DFT results

When triclinic BaH2S8 [P-1, #2] is calculated with r²SCAN+rVV10, the avg. Bader vol. (Ba) is 28.6 Å^3, the avg. Bader vol. (H) is 6.4 Å^3 and the avg. Bader vol. (S) is 26.3 Å^3.

We ran r²SCAN on Ca2MgZn [P4/mmm] and found that its avg. Bader vol. (Ca) is 16.9 Å^3, its avg. Bader vol. (Mg) is 40.3 Å^3 and its avg. Bader vol. (Zn) is 36.8 Å^3.

When Hg3ZrS2Cl6 [P21/c] is calculated with r²SCAN+rVV10, the avg. Bader vol. (Hg) is 23.1 Å^3, the avg. Bader vol. (Zr) is 11.6 Å^3, the avg. Bader vol. (S) is 24.8 Å^3 and the avg. Bader vol. (Cl) is 29.6 Å^3.

We ran r²SCAN on orthorhombic La2BaH8 [Immm, #71] and found that its avg. Bader vol. (Ba) is 24.7 Å^3, its avg. Bader vol. (La) is 20.7 Å^3 and its avg. Bader vol. (H) is 9.7 Å^3.

We ran r²SCAN on orthorhombic CuAsSe [Pnma, #62] and found that its avg. Bader vol. (Cu) is 15.2 Å^3, its avg. Bader vol. (As) is 22.7 Å^3 and its avg. Bader vol. (Se) is 26.4 Å^3.

When tetragonal NbTi2Ge [P4/mmm, #123] is calculated with r²SCAN, the avg. Bader vol. (Ti) is 11.6 Å^3, the avg. Bader vol. (Nb) is 19.5 Å^3 and the avg. Bader vol. (Ge) is 21.7 Å^3.

We ran r²SCAN on monoclinic GaRu [C2/m, #12] and found that its avg. Bader vol. (Ru) is 16.1 Å^3 and its avg. Bader vol. (Ga) is 11.6 Å^3.

We ran r²SCAN on hexagonal In3Cu2RhLa3 [P-62m, #189] and found that its avg. Bader vol. (La) is 23.8 Å^3, its avg. Bader vol. (Rh) is 23.0 Å^3, its avg. Bader vol. (Cu) is 22.0 Å^3 and its avg. Bader vol. (In) is 24.4 Å^3.

We ran r²SCAN on AgMnNpS4 [Imma] and found that its avg. Bader vol. (Ag) is 21.8 Å^3, its avg. Bader vol. (Mn) is 10.5 Å^3, its avg. Bader vol. (Np) is 19.0 Å^3 and its avg. Bader vol. (S) is 25.6 Å^3.

We ran r²SCAN+rVV10 on rhombohedral Nb6YKBr18 [R3, #146] and found that its avg. Bader vol. (K) is 23.4 Å^3, its avg. Bader vol. (Y) is 14.9 Å^3, its avg. Bader vol. (Nb) is 14.7 Å^3 and its avg. Bader vol. (Br) is 32.6 Å^3.

When tetragonal Ti2LaBa2O7 [I4/mmm, #139] is calculated with r²SCAN+U, the avg. Bader vol. (Ba) is 23.0 Å^3, the avg. Bader vol. (La) is 17.8 Å^3, the avg. Bader vol. (Ti) is 7.1 Å^3 and the avg. Bader vol. (O) is 13.0 Å^3.

When orthorhombic PdNb5Ti6 [Immm, #71] is calculated with r²SCAN, the avg. Bader vol. (Ti) is 12.0 Å^3, the avg. Bader vol. (Nb) is 21.7 Å^3 and the avg. Bader vol. (Pd) is 23.5 Å^3.

We ran r²SCAN on BaNi2Ir [R3m] and found that its avg. Bader vol. (Ba) is 28.2 Å^3, its avg. Bader vol. (Ni) is 16.0 Å^3 and its avg. Bader vol. (Ir) is 23.9 Å^3.

When Li5AlCl8 [Cmmm] is calculated with r²SCAN, the avg. Bader vol. (Li) is 3.6 Å^3, the avg. Bader vol. (Al) is 4.2 Å^3 and the avg. Bader vol. (Cl) is 30.2 Å^3.

When trigonal CeMnP2O8 [P-3m1, #164] is calculated with r²SCAN+U, the avg. Bader vol. (Ce) is 15.9 Å^3, the avg. Bader vol. (Mn) is 10.4 Å^3, the avg. Bader vol. (P) is 2.7 Å^3 and the avg. Bader vol. (O) is 14.9 Å^3.

We ran r²SCAN on orthorhombic AlPd2Y6 [Immm, #71] and found that its avg. Bader vol. (Y) is 21.9 Å^3, its avg. Bader vol. (Pd) is 32.3 Å^3 and its avg. Bader vol. (Al) is 42.4 Å^3.

When monoclinic RuGd2LiO6 [P21/c, #14] is calculated with r²SCAN, the avg. Bader vol. (Li) is 2.9 Å^3, the avg. Bader vol. (Gd) is 13.9 Å^3, the avg. Bader vol. (Ru) is 9.5 Å^3 and the avg. Bader vol. (O) is 12.5 Å^3.

When orthorhombic InBaF5 [P212121, #19] is calculated with r²SCAN, the avg. Bader vol. (Ba) is 22.4 Å^3, the avg. Bader vol. (In) is 10.9 Å^3 and the avg. Bader vol. (F) is 13.3 Å^3.

When monoclinic Co17Y2C [C2/m, #12] is calculated with r²SCAN, the avg. Bader vol. (Y) is 13.9 Å^3, the avg. Bader vol. (Co) is 12.2 Å^3 and the avg. Bader vol. (C) is 9.7 Å^3.

We ran r²SCAN on tetragonal Cu2Pd [I4/mmm, #139] and found that its avg. Bader vol. (Pd) is 15.6 Å^3 and its avg. Bader vol. (Cu) is 11.1 Å^3.

When tetragonal Fe2Ti3 [P4/mmm, #123] is calculated with r²SCAN, the avg. Bader vol. (Ti) is 11.5 Å^3 and the avg. Bader vol. (Fe) is 16.5 Å^3.

We ran r²SCAN on spinel hafnium(IV) nitride and found that its avg. Bader vol. (Hf) is 11.2 Å^3 and its avg. Bader vol. (N) is 14.7 Å^3.

We ran r²SCAN on trigonal Mn8VHf3 [P3m1, #156] and found that its avg. Bader vol. (Hf) is 15.5 Å^3, its avg. Bader vol. (V) is 14.0 Å^3 and its avg. Bader vol. (Mn) is 15.6 Å^3.

We ran r²SCAN+rVV10 on triclinic C16H28N10NiO10 [P-1, #2] and found that its avg. Bader vol. (Ni) is 9.0 Å^3, its avg. Bader vol. (C) is 8.9 Å^3, its avg. Bader vol. (O) is 17.4 Å^3, its avg. Bader vol. (N) is 12.1 Å^3 and its avg. Bader vol. (H) is 4.1 Å^3.

We ran r²SCAN on tetragonal Zn2AuCa5 [I4/mcm, #140] and found that its avg. Bader vol. (Ca) is 17.8 Å^3, its avg. Bader vol. (Au) is 60.5 Å^3 and its avg. Bader vol. (Zn) is 39.2 Å^3.

When Co(SO4)2 [P1] is calculated with r²SCAN+U, the avg. Bader vol. (Co) is 7.7 Å^3, the avg. Bader vol. (S) is 3.5 Å^3 and the avg. Bader vol. (O) is 15.8 Å^3.

When triclinic PtAgLi2Cl8 [P-1, #2] is calculated with r²SCAN, the avg. Bader vol. (Li) is 3.9 Å^3, the avg. Bader vol. (Ag) is 17.9 Å^3, the avg. Bader vol. (Pt) is 14.3 Å^3 and the avg. Bader vol. (Cl) is 29.9 Å^3.

When monoclinic RhCoLa2O6 [C2/m, #12] is calculated with r²SCAN+U, the avg. Bader vol. (La) is 17.7 Å^3, the avg. Bader vol. (Co) is 8.2 Å^3, the avg. Bader vol. (Rh) is 10.6 Å^3 and the avg. Bader vol. (O) is 11.5 Å^3.

When tetragonal Zn4Cu5Mg [P4/mmm, #123] is calculated with r²SCAN, the avg. Bader vol. (Mg) is 5.7 Å^3, the avg. Bader vol. (Cu) is 14.8 Å^3 and the avg. Bader vol. (Zn) is 12.4 Å^3.

We ran r²SCAN+rVV10 on C8H16Au2N8Zn [C2/m] and found that its avg. Bader vol. (Zn) is 9.6 Å^3, its avg. Bader vol. (Au) is 26.0 Å^3, its avg. Bader vol. (C) is 9.7 Å^3, its avg. Bader vol. (N) is 17.0 Å^3 and its avg. Bader vol. (H) is 5.1 Å^3.

When trigonal NpAgKBr6 [P-31c, #163] is calculated with r²SCAN+U, the avg. Bader vol. (K) is 23.0 Å^3, the avg. Bader vol. (Ag) is 20.5 Å^3, the avg. Bader vol. (Np) is 19.6 Å^3 and the avg. Bader vol. (Br) is 41.6 Å^3.

We ran r²SCAN on tetragonal SnRh6Tc [P4/mmm, #123] and found that its avg. Bader vol. (Tc) is 13.0 Å^3, its avg. Bader vol. (Rh) is 14.7 Å^3 and its avg. Bader vol. (Sn) is 14.3 Å^3.